Simulation summary

At the r2SCAN level, BaMg2Pb2 (space group P4/nmm) (crystal structure from r2SCAN) shows an average Fermi velocity of 11.4 ×10⁵ m/s.
At the B2GP-PLYP-D3(BJ)//ωB97X-D3(BJ) level, the gas-phase dissociative ionization e⁻ + MoO2EtCl → Mo(O)EtCl + O⁺ + 2 e⁻ (remark: not checked against measurements; a ground state's spin is unsure) shows a thermochemical threshold E_th(0 K) of 20.37 eV.
At the PBE0-D3(BJ)//ωB97X-D3(BJ) level, the gas-phase dissociative electron attachment e⁻ + WMe6 → WMe5⁻ + CH3 (remark: not checked against measurements) shows a thermochemical threshold E_th(0 K) of 0.64 eV.
According to RPBE, a single Zn adatom on the Co(0001) surface (remark: the same calculation in r2SCAN+rVV10 missed its lab check on metal adatoms) has an energy of adsorption from the free atom (negative for stable adsorption) of -0.919 eV.
According to LAK on r2SCAN geometries, an O atom (bonded to 3 In; to 4 In without the defect; 1.78 Å from the defect) at an O vacancy (charge +2; the missing O was bonded to 3 In; nearest metals In at 1.9 Å, In at 2.2 Å, In at 2.6 Å, In at 3.5 Å and In at 3.7 Å) in non-crystalline In–Ga–Zn oxide with [In]:[Ga]:[Zn] = 10:1:1 (remark: such values missed their lab check; a learned potential made the glass; the structure isn't a minimum in HSE06; includes a lasting rearrangement of the glass) has a ¹⁷O quadrupole coupling C_Q (eQV_zz/h) of 4.09 MHz.
At the rev-vdW-DF2 level, an InSe/α-In2Se3 heterostructure (monolayer on polar monolayer) (commensurate 1×1 on 1×1 cell with the polar layer strained, its dipole moment away from InSe, contact on its octahedrally coordinated side) (remark: not checked against measurements) shows a VBM energy difference ΔE_VBM (InSe minus polar layer) of 0.366 eV and an InSe VBM with respect to the vacuum level below the polar layer of -4.942 eV.
According to HSE06 on r2SCAN geometries, aluminium oxide (space group R-3c) (α-Al2O3 structure type, biaxial tension, ε_xx = ε_yy, σ_zz = 0, z ⊥ (10-10)) (remark: past the first instability in r2SCAN; on a coarse k-mesh that may miss the band edges) has a band-gap energy at the highest point of the r2SCAN stress–strain curve of 5.44 eV.
At the harmonic transition-state theory on RPBE//rev-vdW-DF2 level, the reaction N2* → 2 N* on Si-terminated hexagonal MoSi2(10-11) shows a 300 °C reverse rate constant per site at unit coverages, log10(k/s⁻¹) of -1.2 and a log10 of the fraction of gas-phase collisions with the surface that lead to reaction at 300 °C of -16.7.
According to r2SCAN+rVV10, the point defect C(i) in zinc telluride (space group F-43m) (remark: the spin is unsure; a lower state may be missing) has a number of unpaired spins in charge state +1 of 1, a number of unpaired spins in charge state -1 of 1, a number of unpaired spins in charge state -2 of 0.0, an on-site magnetic moment of C in the +1 charge state, integrated over the PAW sphere of 0.42 μB and an on-site magnetic moment of C in the -1 charge state, integrated over the PAW sphere of 0.40 μB.
At the transition-state theory on rev-vdW-DF2 with r2SCAN+rVV10's prefactor level, a single Cu adatom on bare NiSi(010), in the setting Pnma, whose b is the shortest axis (remark: the same calculation in r2SCAN+rVV10 missed its lab check on barriers; the adatom is metastable, as it's lower once it enters or rearranges the surface; the thin slab distorts; the surface is metastable, as it has a lower form) shows a hopping rate per path in the second easiest direction at 25 °C of 4e-07 s⁻¹, a hopping rate per path in the second easiest direction at 100 °C of 0.0027 s⁻¹, a hopping rate per path in the second easiest direction at 250 °C of 64 s⁻¹ and a hopping rate per path in the second easiest direction at 400 °C of 17000 s⁻¹.
According to r2SCAN+rVV10, pentakis(dimethylamido)tantalum adsorbed on a full inhibitor layer of bis(dimethylamino)dimethylsilane (bound by SiMe2(NMe2)2 + H* → SiC4H12N* + C2H7N; 0.7 per nm²) on methylated amorphous SiO2 (a model of SiOCH), with 2.8 Si-CH3 and 1.4 OH per nm² (1.45 nm² cell) (remark: one patch of a glass that a learned potential made; the slab may have a lower form) has a d_min(C_molecule–H_surface) of 2.70 Å, a height of the precursor Ta atom above the topmost heavy atom of the undisturbed layer of 1.2 Å and a q_Bader of the adsorbed molecule of 0.01 e.
At the r2SCAN + one-dimensional multiphonon theory with HSE06 coupling level, S(Si)–Sn(Si) in diamond cubic silicon (net magnetization 0 μB (q = +2), 1 μB (q = +1)) (remark: other routes probably dominate; such values missed their lab check badly, and real capture can be far faster) shows a hole-capture cross section of the +1 charge state at 300 K, direct multiphonon process of 1.7e-21 cm².
At the DD-r2SCAN level, interstitial N in β-Ga2O3 (space group C2/m) (net spin 2 μB at charge +1 and 1 μB at charge 0, in a metastable form at charge +1) (remark: the host also self-traps holes; such values missed their lab check) shows an emission FWHM at 0 K for hole capture in charge state 0 of 0.60 eV.
According to LDA on r2SCAN+rVV10 geometries, a free-standing (110) film of 3 cation layers cut from rock salt (Fm-3m) AlN (bare) (remark: not checked against measurements; unsure, as the film's gap is nearly or fully closed in r2SCAN+rVV10) has a surface energy per unit area (mean of both faces) of 3.91 J/m^2, an E − E_bulk(wurtzite, P63mc) of 2057.1 meV per cation and a magnitude of the vacuum-level offset between the two faces of 0.00 eV.
At the ωB97M(2)//PBE0-D3(BJ) level, the gas-phase reaction CrCp(CO)2(NO) → CrCp(CO)2 + NO (remark: not checked against measurements; far from the other functionals) shows a ΔH_diss(298 K) of the bond of 409.0 kJ/mol.
According to r2SCAN+rVV10, the etch reaction NiCl2(s) + 2 CH4(g) → Ni(CH3)2(g) + 2 HCl(g) of bulk crystalline NiCl2 (space group R-3m) (remark: another spin state is close in energy) has an energy of the overall reaction per atom removed of 6.26 eV.
At the scalar-relativistic r2SCAN level, an isolated neutral Ti–Xe atom pair (lowest-lying state found, measured from the free-atom dissociation limit) (remark: not checked against measurements) shows an E_int at R = 0.6 Å of 1086.0 eV, an E_int at R = 0.7 Å of 644.4 eV, an E_int at R = 0.8 Å of 411.2 eV and an E_int at R = 0.9 Å of 275.0 eV.
At the DD-RSH-CAM level, the point defect Co(In) in Al7InN8 (space group Cm) (alloy with ordered site occupancies) (remark: less sure for a partly filled d or f shell; a charge may not be stable; this method missed its lab check) shows a (+/3+) defect level above the top of the valence band of 0.04 eV and a (+/3+) defect level below the bottom of the conduction band of 5.19 eV.
According to transition-state theory on optB88-vdW//r2SCAN+rVV10, the reaction MoO2Cl2 → MoO2Cl* + Cl* at a full inhibitor layer of acetic acid (bound by AcOH + OH* → C2H3O2* + H2O; 5.7 per nm²) on OH-covered wurtzite CoO(0001) (5.7 bridging OH/nm²) as a model for the native oxide on Co (cell footprint 1.40 nm², gas pressure set to 10 Pa) (remark: not checked against measurements; from a constrained structure, not a true saddle; its electronic state is in doubt; this method nearly closes the oxide's gap; with estimated vibrations) has a decadic logarithm of the rate coefficient in s⁻¹ for reaction out of the adsorbed state at 400 °C of 1.4.
According to r2SCAN+rVV10, the reaction S-S + HF → S-F + H-S of one molecule with one S-S bond in amorphous-phase GeS2 (at one 2.02 Å bond picked for a low product and as typical, with the attacked S bonded to 1 S and 1 Ge, and the leaving S to 1 S and 1 Ge at an angle of 105° to the bond, with the molecule beside it, before it reacts) (remark: a learned potential made the glass) has an atoms-in-molecules (AIM) charge on the S undergoing attack of -0.26 e, a q_Bader(leaving S) of -0.29 e, a Bader charge of the fluorine from the molecule of -0.79 e and a transferred-H Bader charge of 0.72 e.
According to r2SCAN+rVV10//rev-vdW-DF2, the elementary step SiH3SiH2SiH2* → SiH3SiH2* + SiH2* on Ni-terminated δ-phase Ni2Si(100) (b < a < c setting) (remark: not checked against measurements; an adsorbate has partly split; a bond is so stretched that an adsorbate may be little more than its pieces) has a ΔE of reaction with adsorbates at infinite separation of -0.39 eV.
At the LAK on r2SCAN geometries level, an O atom (bonded to 3 In; 3.67 Å from the defect) at interstitial H (charge -1; as a hydroxyl; nearest metals Ga at 2.4 Å, Ga at 2.5 Å, In at 2.7 Å, In at 2.7 Å and Ga at 2.7 Å) in In-Ga-O in the amorphous phase (In:Ga at. ratio 1:1) (remark: such values missed their lab check; a learned potential made the glass; metals trap two of the electrons, and in HSE06 such forms are almost never as stable as charge +1; includes a lasting rearrangement of the glass) shows a ¹⁷O quadrupole coupling C_Q (eQV_zz/h) of 4.72 MHz.
According to LAK on r2SCAN geometries, an In atom (bonded to 6 O; 3.92 Å from the defect) at an O vacancy (charge 0; the missing O was bonded to 1 In and 3 Zn; nearest metals In at 1.5 Å, Zn at 1.5 Å, Zn at 2.4 Å, Zn at 2.9 Å and In at 3.5 Å) in amorphous In-Ga-Zn oxide (In:Ga:Zn = 5:1:6) (remark: such values missed their lab check, which had only other elements; a learned potential made the glass; it may ionize in a larger cell; the sign means little, as η is near 1) has a C_Q (e²qQ/h) of ¹¹⁵In of -191 MHz.
According to HSE06, an O atom (bonded to 2 Si at 1.61 to 1.63 Å with an angle of 143°; 4.8 Å from the defect's centre; 3.2 Å into the amorphous SiO2 from the interface at the Ga face (0001) of GaN) at an O vacancy (charge 0; 1.2 Å into the amorphous SiO2 from the interface at the Ga face (0001) of GaN) in a stack of SiO2 on polar-face GaN (remark: one small model of the interface) has a q_IAO(O) in the ground state of -0.92 e.